Calculated properties

Ca2LaAgS4 (space group P2/m) by DFT-PBEsol -> formation energy -1.73 eV/atom
NbO (space group P4/nmm) by DFT-HSE06 (remark: doubtful: it includes the strain energy of another functional's geometry) -> formation energy -1.80 eV/atom; vs measured: NbO (Pm-3m): formation enthalpy = -98 kcal/mol (298 K)
Rh6Pt (space group C2/m) by PET-OMat-S (machine-learned potential) -> formation energy -0.02 eV/atom
Ti5W (space group P6/mmm) by DFT-PBEsol -> formation energy 0.05 eV/atom
CdSnMg2O4 (space group Pmm2) by DFT (LDA) (remark: doubtful: it includes the strain energy of another functional's geometry) -> formation energy -1.82 eV/atom
Mg2Cd3AgCu2 (space group C222) by DFT-HSE06 (remark: doubtful: it includes the strain energy of another functional's geometry) -> formation energy -0.05 eV/atom
MoSTe (space group P-6m2) by PET-OMat-S (machine-learned potential) (remark: doubtful: it includes the strain energy of another functional's geometry) -> formation energy -0.51 eV/atom
WNb2S2Te4 (space group P3m1) by vdW-DF-cx (remark: doubtful: it includes the strain energy of another functional's geometry) -> formation energy -0.49 eV/atom
Hf2S3Se (space group Pm) by revTPSS (remark: doubtful: it includes the strain energy of another functional's geometry) -> formation energy -1.55 eV/atom
Mg5RhAg (space group P4/mmm) by DFT (LDA) -> formation energy -0.22 eV/atom
YPtSiGe (space group Cm) by DFT-PBEsol -> formation energy -0.95 eV/atom
HfInSn (space group Cmcm) by BEEF-vdW (remark: doubtful: it includes the strain energy of another functional's geometry) -> formation energy -0.12 eV/atom